Computed values

crystal  space group  case  theory  result
HfOS  P213  (221) surface  r2SCAN  surface energy 1.0 J/m²
Mg5Tl2Ga  I4/mcm, #140  (112) face  r2SCAN  work function 3.8 eV
AgInTeSe  I212121, #24  temperature: 300  Boltzmann equation in r²SCAN  mean lattice thermal conductivity at 300 K by the Boltzmann equation in r2SCAN 0.93 W/(m K); lattice thermal conductivity in its worst direction at 300 K by the Boltzmann equation in r2SCAN 0.92 W/(m K); ratio of the best direction's lattice thermal conductivity to the worst's at 300 K by the Boltzmann equation in r2SCAN 1.03; mean width of the phonons, as a share of their frequency, at 300 K by the Boltzmann equation in r2SCAN 6.40 %; share of the lattice thermal conductivity that is tunnelling between modes at 300 K by the Boltzmann equation in r2SCAN 10.22 %
Ti2NbGaH  P4/mmm  (211) surface  PBEsol  surface energy 2.1 J/m²